Task: estimate the r2SCAN ΔSCF on r2SCAN+rVV10 geometries result for a surface Hf atom (bonded to 4 F and 4 O; 2.2 Å below the adsorbate-free surface's top heavy atom) beside intact adsorbed SiHMe3 on fluorinated monoclinic HfO2(-111) with a surface F density of 18.3 × 10¹⁴ cm⁻² (adsorbed at a surface density of 0.76 × 10¹⁴ per cm²) (remark: its lab check passed, but had no case like this; the surface is metastable, as it has a lower form; its calibration, in a metal, may not carry over; a bond of the surface opens; less sure for a transition metal in a compound).
Answer: Hf 4f7/2 BE (vs. E_vac of the adsorbate-free surface, one-point calibration to experiment) 24.79 eV